Computed values

DFT-PBE gives Ag1 Au1 K4 Sb2 (C2/m, No. 12) an enthalpy of formation of -0.47 eV per atom.
MACE-MPA-0 (machine-learned potential) predicts that L12 ScIn3 (Pm-3m, No. 221) has an enthalpy of formation of -0.31 eV per atom.
DFT (r2SCAN) gives Ag1 Br2 Cl3 Li2 Na2 (Imm2, No. 44) (remark: doubtful: it includes the strain energy of another functional's geometry) an enthalpy of formation of -1.68 eV per atom.
DFT (LDA) predicts that ordered SnS0.5Se0.5 (Pmc2_1, No. 26) (remark: doubtful: it includes the strain energy of another functional's geometry) has an enthalpy of formation of -0.47 eV per atom.
r²SCAN+D3(BJ) gives As2 In6 P3 Sb1 (P31m, No. 157) an enthalpy of formation of -0.31 eV per atom.
DFT-PBEsol gives La1 Ni1 Pt1 Si2 (I4mm, No. 107) an enthalpy of formation of -0.91 eV per atom.
DFT-PBE predicts that α′-Ag3In (Pm-3m, No. 221) has an enthalpy of formation of -0.04 eV per atom.
PET-OMat-S (machine-learned potential) gives Co2 Ni1 Pt1 Si8 (I4/mmm, No. 139) an enthalpy of formation of -0.44 eV per atom.
PET-OMAD-S (machine-learned potential) gives Al1 C3 N3 Ti8 V1 (P3m1, No. 156) an enthalpy of formation of -1.16 eV per atom.
DFT (r2SCAN) predicts that a 2D sheet of Ga1 In3 S1 Se1 Te2 has an enthalpy of formation of -0.55 eV per atom.
DFT (LDA) predicts that yttrium dodecaboride (Fm-3m, No. 225) (remark: doubtful: it includes the strain energy of another functional's geometry) has an enthalpy of formation of -0.26 eV per atom.
revTPSS gives Cs1 I6 Rb1 Sn1 (F-43m, No. 216) an enthalpy of formation of -1.07 eV per atom.
PBE+rVV10L gives a sheet of HfSSe (P3m1) (1 layer) (remark: doubtful: it includes the strain energy of another functional's geometry) an enthalpy of formation of -1.43 eV per atom.
DFT (LDA) gives a sheet of Pt4S3Se4Te (Pm) (1 layer) (remark: doubtful: it includes the strain energy of another functional's geometry) an enthalpy of formation of -0.33 eV per atom.
rev-vdW-DF2 predicts that PtPdSe3S (P21) has an enthalpy of formation of -0.27 eV per atom.
PBE+D2 predicts that Co4 Fe5 Ni1 (P4/mmm, No. 123) (remark: doubtful: it includes the strain energy of another functional's geometry) has an enthalpy of formation of -0.01 eV per atom.